WIr2Rh [Cmcm] by optB88-vdW (remark: doubtful: it includes the strain energy of another functional's geometry) → mixing energy relative to WIr₃ and WRh₃ in the P63/mmc structure -1.703 meV/atom